| crystal | symmetry | functional | result |
|---|---|---|---|
| AuF6Sb | No. 225 | r2SCAN | energy separation between the two highest valence bands 0.00 eV |
| AgAu5Mg2 | No. 139 | r2SCAN | Vzz(Mg) 0.23 ×10²¹ V/m²; EFG asymmetry parameter η at the Mg site 0.30; absolute value of eQV_zz/h at the magnesium nucleus 1.11 MHz; position of the highest-frequency peak in the magnesium NQR spectrum 0.327 MHz; Vzz(Ag) -3.98 ×10²¹ V/m²; EFG asymmetry parameter η at the Ag site 0.00 |
| BaCa3Ir | No. 194 | r2SCAN | atomic volume 38 Å3/atom |
| BiGdI6 | No. 5 | r²SCAN+rVV10 | calculated bandgap energy 2.5 eV |
| Fe2LiN3Sr2 | No. 15 | r2SCAN | absolute value of eQV_zz/h at the strontium nucleus 40.0 MHz; position of the highest-frequency peak in the strontium NQR spectrum 6.43 MHz; Vzz(Fe) 10.1 ×10²¹ V/m²; EFG asymmetry parameter η at the Fe site 0.67 |
| Hf2ZrTaN4 | P2/m | r2SCAN | VLT (10 nm film) 43 %; hyperbolic bandwidth 0.00 eV; interband ε2 averaged over 800–2500 nm 35 |
| K3MnO8Tl3 | No. 166 | r2SCAN | energy above hull (E_hull) 45 meV atom⁻¹; cohesion energy 3.65 eV atom⁻¹; crystallographic density Dx 6.45 g cm⁻³; formation enthalpy with spin-orbit coupling -1.312 eV atom⁻¹ |
| Co2Ga3Y2 | No. 12 | r2SCAN | modulus of elasticity in shear 46.0 GPa; modulus of elasticity in tension 118 GPa; Poisson's ratio (μ) 0.28; crystallographic density Dx 6.84 g cm⁻³; bulk modulus 88.1 GPa; universal anisotropy index A^U 0.91 |